The (11-20) surface of Cd3ZnSTe3 in R3m (11.0 Å film) was studied in DFT (LDA), where its ionization potential (IP) equals 5.53 eV.
Within LAK, the (110) surface of KNa2P in Fm-3m (10.1 Å film) is found to have an ionization potential (IP) of 2.72 eV.